Computed values

Compound; Space group; Method; Frequency of the softest zone-centre optic mode with a machine-learning interatomic potential (negative when imaginary) [cm-1]; Highest zone-centre mode wavenumber from an ML force field neglecting LO/TO splitting [cm-1]; Lowest cell-doubling zone-boundary phonon frequency (MLIP, imaginary modes shown as negative) [cm-1]; MLIP minimum phonon frequency ω_min (negative if imaginary, otherwise 0) [cm-1]; Maximum phonon frequency (machine-learning potential) [cm-1]; First moment of the normalised phonon DOS from a machine-learned potential [cm-1]
Ca2SiO4; Pna21; a learned potential, harmonic, on a structure that the potential relaxed and DFT didn't; 84; 987; 55; 0; 1037; 416
orthorhombic RbPbF3 (rubidium lead fluoride); Pnma; PET-MAD, harmonic (on a structure that the potential relaxed and DFT didn't); 21; 394; 13; 0; 394; 131